Computed values

| Crystal | Symmetry | Case | Functional | Computed band gap [eV] |
|---|---|---|---|---|
| CdAl4O7 | C2/c | +2.4% uniaxial strain along [100] | AM05 | 3.13 |
| ZrSnS$_{3}$Se | P3m1 | +1.5% biaxial strain parallel to (0001) | LDA (VWN) | 0.49 |
| ordered PbHf$_{0.5}$Zr$_{0.5}$O$_{3}$ | P4/mmm | at a pressure of 5 GPa | HSE06@PBE | 3.52 |
| GeSi7 | P-43m | -1.2% biaxial strain in the (001) plane | HSE06 hybrid DFT | 1.04 |
| WMoO6 | P4/mmm | at 12 GPa | r2SCAN meta-GGA | 0.24 |
| Sr3Ni2O5 | Immm | -2.4% biaxial strain in the (100) plane | DFT (PBE) | 0.00 |
| HfO$_{2}$ | - | two-dimensional (2D) nanosheet | HSE06 hybrid DFT | 6.45 |
| CsLiCdF$_{4}$ | P4/mmm | in the unit cell of CsLiZnF$_{4}$ | HSEsol | 4.97 |